cubic lanthanum bismuthide (100)/cubic lithium antimonide (100) interface, lattice match 3 / r²SCAN+rVV10 / minimum interfacial distance 2.69 angstrom / interface dipole potential step ΔV 1.12 eV
cubic lead(110)/rhombohedral indium fluoride (0001) interface / r²SCAN+rVV10 / minimum interfacial distance 2.24 angstrom / interface dipole potential step ΔV -1.65 eV
orthorhombic YGe3(010)/cubic sodium chloride (100) interface, lattice match 2 / r²SCAN+rVV10 / minimum interfacial distance 2.98 angstrom / interface dipole potential step ΔV 1.43 eV
hexagonal titanium(10-11)/cubic rubidium iodide (100) interface / r²SCAN+rVV10 / minimum interfacial distance 2.97 angstrom / interface dipole potential step ΔV 1.85 eV
cubic platinum(110)/hexagonal silver aluminate (10-10) interface / r²SCAN+rVV10 / minimum interfacial distance 2.11 angstrom / interface dipole potential step ΔV 0.575 eV
Pnma NiSi(001) on P42/mnm ZnF2(100) / r²SCAN+rVV10 / minimum interfacial distance 1.64 angstrom / interface dipole potential step ΔV -1.33 eV
cubic V3Sn(110)/trigonal silicon nitride (10-10) interface / r²SCAN+rVV10 / minimum interfacial distance 1.92 angstrom / interface dipole potential step ΔV -0.0653 eV
cubic HoRh(110)/cubic gallium antimonide (110) interface / r²SCAN+rVV10 / minimum interfacial distance 2.49 angstrom / interface dipole potential step ΔV -0.684 eV
cubic TiIr3(110)/cubic cadmium fluoride (110) interface, lattice match 2 / r²SCAN+rVV10 / minimum interfacial distance 1.87 angstrom / interface dipole potential step ΔV 0.268 eV
trigonal platinum diselenide (0001)/hexagonal aluminum nitride (10-10) interface / r²SCAN+rVV10 / minimum interfacial distance 2.58 angstrom / interface dipole potential step ΔV 0.00290 eV
hexagonal lutetium(10-10)/cubic lithium fluoride (100) interface / r²SCAN+rVV10 / minimum interfacial distance 2.25 angstrom / interface dipole potential step ΔV 2.17 eV
hexagonal Nb3Te4(11-20)/monoclinic vanadium pentoxide (001) interface / r²SCAN+rVV10 / minimum interfacial distance 1.97 angstrom / interface dipole potential step ΔV -2.81 eV
F-43m InAs(100) on Fd-3m Si(100) / r²SCAN+rVV10 / minimum interfacial distance 2.33 angstrom / interface dipole potential step ΔV 0.646 eV
P-3m1 Co2AlSi2(01-11) on Cmm2 V2MoO8(010) / r²SCAN+rVV10 / minimum interfacial distance 1.69 angstrom / interface dipole potential step ΔV -1.33 eV
orthorhombic Cu3Al(001)/orthorhombic magnesium silicon nitride (120) interface / r²SCAN+rVV10 / minimum interfacial distance 1.82 angstrom / interface dipole potential step ΔV 0.0567 eV
P41212 Ti5Si4(001) on I-42d AgInTe2(001) / r²SCAN+rVV10 / minimum interfacial distance 2.61 angstrom / interface dipole potential step ΔV -1.73 eV
rhombohedral Ga7Te10(01-12)/trigonal silica(01-11) interface / r²SCAN+rVV10 / minimum interfacial distance 1.84 angstrom
monoclinic CuAl(10-1)/orthorhombic distrontium silicide (010) interface / r²SCAN+rVV10 / minimum interfacial distance 2.58 angstrom / interface dipole potential step ΔV 1.84 eV
Cmcm LaRh(111) on Fm-3m MgO(100), fit 2 / r²SCAN+rVV10 / minimum interfacial distance 2.55 angstrom / interface dipole potential step ΔV 1.15 eV
cubic aluminum(110)/rhombohedral zinc silicate (21-31) interface / r²SCAN+rVV10 / minimum interfacial distance 1.75 angstrom / interface dipole potential step ΔV -0.131 eV
cubic thorium monoselenide (100)/cubic boron phosphide (110) interface / r²SCAN+rVV10 / minimum interfacial distance 2.54 angstrom / interface dipole potential step ΔV -2.75 eV
Im-3m Mo(111) on R-3 ZnGeO3(0001) / r²SCAN+rVV10 / minimum interfacial distance 2.12 angstrom / interface dipole potential step ΔV 0.174 eV
tetragonal molybdenum disilicide (001)/cubic cesium hexachloroplumbate(IV) (100) interface / r²SCAN+rVV10 / minimum interfacial distance 2.13 angstrom / interface dipole potential step ΔV -0.200 eV
cubic sodium fluoride (100)/silica(001) [P4_12_12] interface / r²SCAN+rVV10 / minimum interfacial distance 1.62 angstrom
P63/mmc Nb4AlC3(0001) on P63mc AlN(0001)A / r²SCAN+rVV10 / minimum interfacial distance 2.07 angstrom / interface dipole potential step ΔV -0.467 eV
rhombohedral bismuth(01-12)/hexagonal aluminum nitride (11-20) interface, lattice match 2 / r²SCAN+rVV10 / minimum interfacial distance 2.85 angstrom / interface dipole potential step ΔV -0.210 eV
cubic zirconium nitride (100)/rhombohedral aluminum fluoride (10-14) interface / r²SCAN+rVV10 / minimum interfacial distance 2.20 angstrom / interface dipole potential step ΔV -3.35 eV
I4/mmm In(110) on Fm-3m RbI(100), fit 2 / r²SCAN+rVV10 / minimum interfacial distance 3.39 angstrom / interface dipole potential step ΔV 0.595 eV
cubic platinum(100)/cubic aluminum antimonide (100) interface / r²SCAN+rVV10 / minimum interfacial distance 2.40 angstrom / interface dipole potential step ΔV 0.395 eV
Fm-3m Pb(110) on F-43m AlSb(110) / r²SCAN+rVV10 / minimum interfacial distance 2.82 angstrom / interface dipole potential step ΔV -0.826 eV
hexagonal LaCu2(0001)/cubic magnesium oxide (100) interface / r²SCAN+rVV10 / minimum interfacial distance 2.12 angstrom / interface dipole potential step ΔV 1.52 eV
I4/mmm Gd2BiO2(001) on Fm-3m CaS(100) / r²SCAN+rVV10 / minimum interfacial distance 2.86 angstrom / interface dipole potential step ΔV 1.41 eV